Calculated properties

Formula; Case; Method; Remark; Result; measured
indium arsenide (100)/aluminum antimonide (100) heterojunction, fit 2; -; r²SCAN+rVV10; this method missed its lab check; CBO (InAs relative to AlSb) -1.43 eV; the interface of AlSb with InAs: conduction band offset 1.35 eV (in size)
interface of Ge₀.₉₃₇₅Si₀.₀₆₂₅ with AlSb₀.₁₂₅As₀.₈₇₅, pseudomorphic on Ge(110); -; HSE06 with spin–orbit coupling; this method failed a lab check: barrier for electrons; CBO (AlSb0.125As0.875 relative to Ge0.9375Si0.0625) -0.050 eV; -
C2/m Hf2Te(001) on P63/mmc Be(10-10); -; r²SCAN+rVV10; -; "separation work 1.87 J/m2; minimum interfacial distance 2.45 angstrom; contact potential -1.15 eV"; -
lithium interstitial defect at the interface formed by GaP on the (001) face of silicon; 1.69 x 10^14 cm^-2; r²SCAN; -; "interfacial segregation energy (Si bulk reference) 0.02 eV; ΔE_seg (GaP bulk → interface) -0.36 eV; E(impurity in GaP) − E(impurity in Si) 0.37 eV"; -
Hf2Si on Si(001), with segregated Mo; -; r²SCAN with HSE06 band edges; this method failed its lab check; "Schottky barrier height for electrons 0.37 eV; Schottky barrier height for holes 0.75 eV"; -
C substituting for N at the Pd(001)/GaN(0001) interface; 1.42 x 10^14 cm^-2; r²SCAN; "the reference site may not be converged; a lone dopant may differ; an idealized interface; this method failed its lab check on Si and Ge"; ΔE_seg (GaN bulk → interface) -1.07 eV; -
trinickel silicide/gallium arsenide (001) Schottky contact; -; r²SCAN with HSE06 band edges; this method failed its lab check; "Schottky barrier height for electrons 0.82 eV; Schottky barrier height for holes 0.41 eV"; -
VNi2Ga on InP(001); -; r²SCAN with HSE06 band edges; this method failed its lab check; "Schottky barrier height for electrons -0.14 eV; Schottky barrier height for holes 1.47 eV"; -
manganese titanate (0001)/rubidium telluride (111) heterojunction; -; r²SCAN+rVV10 with HSE06 band edges; -; "VBO (MnTiO₃ relative to Rb₂Te) -0.86 eV; CBO (MnTiO₃ relative to Rb₂Te) -0.03 eV"; -
monolayer antimonene on NiSi2(111); -; r²SCAN+rVV10; the sheet didn't stay whole; "unrelaxed work of separation W_sep 1.063 J/m2; vertical distance between the monolayer and the surface 2.392 angstrom; contact work function 4.749 eV; vacuum level shift on adding the 2D layer -0.284 eV"; -
molybdenum(110)/tin selenide (010) (Cmcm) interface; -; r²SCAN+rVV10; -; "minimum interfacial distance 2.54 angstrom; interfacial dipole energy 0.32 eV"; -
zinc-blende boron nitride (110)/copper zinc germanium sulfide (001) heterojunction; -; r²SCAN+rVV10 with HSE06 band edges; -; "VBO (BN relative to Cu₂ZnGeS₄) -3.32 eV; CBO (BN relative to Cu₂ZnGeS₄) 0.81 eV"; -
Co₃Si on an a-HfSiO₄ substrate; -; r²SCAN; "a learned potential made the glass; this method failed a lab check: effective work function on HfO₂"; EWF 4.543 eV; -
La5Si3 on Si(111), with segregated Au; -; r²SCAN with HSE06 band edges; this method failed its lab check; "Schottky barrier height for electrons 0.43 eV; Schottky barrier height for holes 0.69 eV"; -
rhombohedral barium titanate (11-20)/silicon diselenide (010) heterojunction; -; r²SCAN+rVV10 with HSE06 band edges; -; "VBO (BaTiO₃ relative to SiSe₂) -0.69 eV; CBO (BaTiO₃ relative to SiSe₂) 0.32 eV"; -
SiO₂/Si₀.₅Ge₀.₅(001) heterojunction with an interfacial Na interstitial; 1.62 x 10^14 cm^-2; HSE; "a nearly equal site gives another shift; a lone dopant may differ; an idealized interface; this method failed its lab check"; ΔE_seg (Si₀.₅Ge₀.₅ bulk → interface) -1.88 eV; -